Q: What does DFT (PBEsol) give for a Co-for-Ni substitution in Al4NiPt3 (space group R3) (substituted fraction x = 1/4) (remark: doubtful)?
A: The DOS near E_F (about ±0.4 eV) is 0.273 states/eV per atom.

Task: estimate the DFT (PBEsol) result for CHf2N4Zr3 (space group R-3m).
Answer: DOS near E_F (about ±0.4 eV) 0.296 states/eV per atom

Q: What does WC give for Cd2SSe (space group R-3m)?
A: The DOS near E_F (about ±0.4 eV) is 0.124 states/eV per atom.

Q: What does rev-vdW-DF2 give for HfS3SeTa (space group P3m1)?
A: The DOS near E_F (about ±0.4 eV) is 0.318 states/eV per atom.

Q: What does DFT (PBEsol) give for a P-for-C substitution in CNbOV (space group R3m) (14.3% P doping)?
A: The DOS near E_F (about ±0.4 eV) is 0.496 states/eV per atom.

Task: estimate the r2SCAN meta-GGA result for a Se-for-C substitution in C3Hf4N (space group Pm-3m) (substituted fraction x = 1/12).
Answer: DOS near E_F (about ±0.4 eV) 0.171 states/eV per atom

Task: estimate the vdW-DF-C09 result for a Sr-for-Ba substitution in Ba3N (space group P63/mcm) (substituted fraction x = 1/18).
Answer: DOS near E_F (about ±0.4 eV) 0.630 states/eV per atom

Q: What does LAK give for Mo5Si3 (space group P63/mcm)?
A: The DOS near E_F (about ±0.4 eV) is 0.784 states/eV per atom.

Task: estimate the DFT-LDA result for AsGa4In2Sb5 (space group Pm).
Answer: DOS near E_F (about ±0.4 eV) 0.080 states/eV per atom

Task: estimate the DFT (PBEsol) result for orthorhombic ditungsten carbide.
Answer: DOS near E_F (about ±0.4 eV) 0.474 states/eV per atom

Task: estimate the r2SCAN meta-GGA result for a neutral Cl vacancy in PbHCl (space group P63/mmc) (24-atom cell).
Answer: DOS near E_F (about ±0.4 eV) 0.139 states/eV per atom

Task: estimate the DFT (PBE) result for a S-for-N substitution in C2NNbW2 (space group P3m1) (substituted fraction x = 1/4).
Answer: DOS near E_F (about ±0.4 eV) 0.169 states/eV per atom

Task: estimate the TPSS result for a neutral Ba vacancy defect in Ba2CuO3 (space group Immm) (supercell of 30 atoms).
Answer: DOS near E_F (about ±0.4 eV) 0.204 states/eV per atom

Task: estimate the DFT (PBE) result for Ga substituting for Si (site 1 of 4) in IrPt3Si4 (space group Pm) (6.25% Ga).
Answer: DOS near E_F (about ±0.4 eV) 0.227 states/eV per atom

Q: What does revTPSS give for Ge2O6PbSr (space group P4/mmm) (remark: doubtful)?
A: The DOS near E_F (about ±0.4 eV) is 0.013 states/eV per atom.

Task: estimate the r2SCAN meta-GGA result for a neutral Ir vacancy defect in rutile-type iridium oxide (supercell of 24 atoms).
Answer: DOS near E_F (about ±0.4 eV) 0.519 states/eV per atom